Calculated properties

r²SCAN run on C49-TiSi2/BeTe(110) Schottky junction finished: interfacial energy γ = 0.858 J/m²
r²SCAN run on Tb/InAs(100) Schottky junction finished: interfacial energy γ = -2.96 J/m²
r²SCAN run on Sn/SiGe(100) Schottky junction finished: interfacial energy γ = 0.449 J/m²
r²SCAN run on Mo on CdSe(0001) finished: interfacial energy γ = 1.21 J/m²
r²SCAN run on Ni2Si on ZnS(001) finished: interfacial energy γ = 1.47 J/m²
r²SCAN run on NiGe/In2AsP(001) Schottky junction finished: interfacial energy γ = 1.00 J/m²
r²SCAN run on Ca/ZnSe(001) Schottky junction finished: interfacial energy γ = -4.62 J/m²
r²SCAN run on CaGe2/Si(111) Schottky junction finished: interfacial energy γ = -0.202 J/m²
r²SCAN run on NiSb on ZnS(001) finished: interfacial energy γ = 1.13 J/m²
r²SCAN run on LaSi2/BeTe(001) Schottky junction finished: interfacial energy γ = -0.324 J/m²